First-principles data

ferroelectric LiNbO3, neutral Li_i, 40-site supercell, all Δμ = 0 relative to the elemental phases / DFT (LDA) (remark: doubtful: it includes the strain energy of another functional's geometry) / defect formation enthalpy ΔH_f -1.1 eV
ZrTiSi4 (Amm2, no. 38), (010)-oriented surface, film thickness 7.2 Å / DFT-PBE / surface energy per unit area 1.9 J/m²
In3AsSb2 (Imm2, no. 44), (010)-oriented surface, film thickness 6.9 Å / DFT-r2SCAN / surface energy per unit area 0.5 J/m²
rhombohedral Sb (R-3m, no. 166), (11-20)-oriented surface, film thickness 8.7 Å / DFT-PBE / surface energy per unit area 0.3 J/m²
Sn2GeSeTe2 (P3m1, no. 156), (11-20)-oriented surface, film thickness 6.5 Å / DFT-PBEsol (remark: doubtful: it includes the strain energy of another functional's geometry) / surface energy per unit area 0.4 J/m²
GeSi5 (P2/m, no. 10), Al_Ge, on 1 of 4 sublattice sites / DFT-r2SCAN / theoretical maximum bandgap in the neighbourhood of the Fermi energy 0.373 eV / theoretical HOMO-LUMO energy gap ΔE_HL 0.000 eV
Li2ZnSi2O6 (P2, no. 3) / RPBE (remark: doubtful) / m_e* 0.52 m_e
VF4, Sc_V in a sheet, on 1 of 4 sublattice sites / DFT (LDA) / unit-cell parameter a 4.544 Å / cell parameter along the b axis 5.499 Å / thickness d from the bottommost to the topmost atom 2.996 Å / average nearest-neighbor distance at the 6-coordinate dopant site 2.006 Å / relative change in area per atom 0.341 %
Hf2TiS6 (C2/m, no. 12), two-dimensional structure, 2-layer slab / PET-MAD-S 1.6+D3(BJ) (machine-learned potential) / cleavage energy E_cl 0.4 J/m²
LaTiSi2 (Pmn21, no. 31) / PET-MAD-S 1.6 (machine-learned potential) / V/N 20 Å3/atom
layered hexagonal AlN, (10-10)-oriented surface, film thickness 5.7 Å / revPBE+D3 / valence band maximum below the vacuum level 4.9 eV; vs measured: AlN (P63mc): ionisation energy = 9.5 eV (air-exposed epitaxial film, unchanged after sputter and anneal, synchrotron ARUPS)
GeBiSbTe4 (R3m, no. 160), neutral V_Te (next to 3 Ge and 3 Sb), 28 atoms per supercell / HSEsol / theoretical maximum bandgap in the neighbourhood of the Fermi energy 0.389 eV / theoretical HOMO-LUMO energy gap ΔE_HL 0.182 eV; vs measured: undoped GeBiSbTe4 (trigonal, R-3m): band gap = 0.2 eV